Computed values

We ran r2SCAN on Au4 Cd2 Na1 [I4/mmm] and found that its average volume per atom is 20 A^3/atom.
When Ge2 Pb1 Se3 [Cc] is calculated with r²SCAN+rVV10, the average volume per atom is 26 A^3/atom.